Computed values

According to r²SCAN+rVV10 shifted to the HSE06 gap, C<sub>7</sub>H<sub>10</sub>Cl<sub>3</sub>NO<sub>4</sub> (P3<sub>1</sub>) has a photon energy at which the direct absorption coefficient reaches 1 μm⁻¹ of 5.86 eV, a calculated optical absorption onset relative to E<sub>g</sub> of 0.07 eV, a photon energy at which the direct absorption coefficient reaches 10 μm⁻¹ of 6.28 eV, an α<sub>dir</sub>(589 nm) of 0.00 per μm and an ideal PCE at 0.5 μm absorber thickness (direct transitions only) of 0.0 %.
At the r²SCAN+rVV10 shifted to the HSE06 gap level, PmAgCs<sub>2</sub>I<sub>6</sub> (P-3m1) (remark: 4f levels left out) shows a photon energy at which the direct absorption coefficient reaches 1 μm⁻¹ of 3.35 eV, a calculated optical absorption onset relative to E<sub>g</sub> of 0.06 eV, a photon energy at which the direct absorption coefficient reaches 10 μm⁻¹ of 3.60 eV, an α<sub>dir</sub>(589 nm) of 0.00 per μm and an ideal PCE at 0.5 μm absorber thickness (direct transitions only) of 1.9 %.
According to r²SCAN shifted to the HSE06 gap, NpLa<sub>2</sub>TlO<sub>8</sub> (P2/m) has a photon energy at which the direct absorption coefficient reaches 1 μm⁻¹ of 2.98 eV, a calculated optical absorption onset relative to E<sub>g</sub> of 0.38 eV, a photon energy at which the direct absorption coefficient reaches 10 μm⁻¹ of 3.06 eV, an α<sub>dir</sub>(589 nm) of 0.00 per μm and an ideal PCE at 0.5 μm absorber thickness (direct transitions only) of 4.5 %.
According to r²SCAN+rVV10 shifted to the HSE06 gap, NdPrO<sub>2</sub>Br<sub>2</sub> (P4mm) (remark: 4f levels left out) has a photon energy at which the direct absorption coefficient reaches 1 μm⁻¹ of 6.15 eV, a calculated optical absorption onset relative to E<sub>g</sub> of 0.59 eV, a photon energy at which the direct absorption coefficient reaches 10 μm⁻¹ of 6.25 eV, an α<sub>dir</sub>(589 nm) of 0.00 per μm and an ideal PCE at 0.5 μm absorber thickness (direct transitions only) of 0.0 %.
At the r²SCAN shifted to the HSE06 gap level, YKP<sub>2</sub>O<sub>6</sub> (C2/c) shows a photon energy at which the direct absorption coefficient reaches 1 μm⁻¹ of 6.29 eV, a calculated optical absorption onset relative to E<sub>g</sub> of 0.27 eV, a photon energy at which the direct absorption coefficient reaches 10 μm⁻¹ of 7.06 eV, an α<sub>dir</sub>(589 nm) of 0.00 per μm and an ideal PCE at 0.5 μm absorber thickness (direct transitions only) of 0.0 %.
At the r²SCAN+rVV10 shifted to the HSE06 gap level, C<sub>24</sub>H<sub>22</sub>ClNO<sub>3</sub> (P1) shows a photon energy at which the direct absorption coefficient reaches 1 μm⁻¹ of 3.60 eV, a calculated optical absorption onset relative to E<sub>g</sub> of 0.03 eV, a photon energy at which the direct absorption coefficient reaches 10 μm⁻¹ of 3.61 eV, an α<sub>dir</sub>(589 nm) of 0.00 per μm and an ideal PCE at 0.5 μm absorber thickness (direct transitions only) of 0.6 %.
At the r²SCAN+rVV10 shifted to the HSE06 gap level, AuCsSe (Cmcm) shows a photon energy at which the direct absorption coefficient reaches 1 μm⁻¹ of 2.93 eV, a calculated optical absorption onset relative to E<sub>g</sub> of 0.35 eV, a photon energy at which the direct absorption coefficient reaches 10 μm⁻¹ of 3.68 eV, an α<sub>dir</sub>(589 nm) of 0.00 per μm and an ideal PCE at 0.5 μm absorber thickness (direct transitions only) of 4.5 %.
According to r²SCAN+rVV10 shifted to the HSE06 gap, C<sub>29</sub>H<sub>29</sub>NO<sub>8</sub>S<sub>2</sub> (P1) has a photon energy at which the direct absorption coefficient reaches 1 μm⁻¹ of 4.90 eV, a calculated optical absorption onset relative to E<sub>g</sub> of 0.01 eV, a photon energy at which the direct absorption coefficient reaches 10 μm⁻¹ of 4.96 eV, an α<sub>dir</sub>(589 nm) of 0.00 per μm and an ideal PCE at 0.5 μm absorber thickness (direct transitions only) of 0.0 %.
According to r²SCAN+rVV10 shifted to the HSE06 gap, GaSF (Pmn2<sub>1</sub>) has a photon energy at which the direct absorption coefficient reaches 1 μm⁻¹ of 4.97 eV, a calculated optical absorption onset relative to E<sub>g</sub> of 0.17 eV, a photon energy at which the direct absorption coefficient reaches 10 μm⁻¹ of 5.35 eV, an α<sub>dir</sub>(589 nm) of 0.00 per μm and an ideal PCE at 0.5 μm absorber thickness (direct transitions only) of 0.0 %.
According to r²SCAN shifted to the HSE06 gap, ErSeO<sub>3</sub>Cl (Pnma) (remark: 4f levels left out) has a photon energy at which the direct absorption coefficient reaches 1 μm⁻¹ of 6.10 eV, a calculated optical absorption onset relative to E<sub>g</sub> of 0.08 eV, a photon energy at which the direct absorption coefficient reaches 10 μm⁻¹ of 6.14 eV, an α<sub>dir</sub>(589 nm) of 0.00 per μm and an ideal PCE at 0.5 μm absorber thickness (direct transitions only) of 0.0 %.
According to r²SCAN shifted to the HSE06 gap, rhombohedral Ca3SiO5 (R3m) has a photon energy at which the direct absorption coefficient reaches 1 μm⁻¹ of 5.07 eV, a calculated optical absorption onset relative to E<sub>g</sub> of 0.19 eV, a photon energy at which the direct absorption coefficient reaches 10 μm⁻¹ of 6.56 eV, an α<sub>dir</sub>(589 nm) of 0.00 per μm and an ideal PCE at 0.5 μm absorber thickness (direct transitions only) of 0.0 %.
According to r²SCAN+U shifted to the HSE06 gap, CsTiS<sub>2</sub>O<sub>8</sub> (P-1) has a photon energy at which the direct absorption coefficient reaches 1 μm⁻¹ of 3.11 eV, a calculated optical absorption onset relative to E<sub>g</sub> of 0.11 eV, a photon energy at which the direct absorption coefficient reaches 10 μm⁻¹ of 5.60 eV, an α<sub>dir</sub>(589 nm) of 0.00 per μm and an ideal PCE at 0.5 μm absorber thickness (direct transitions only) of 1.9 %.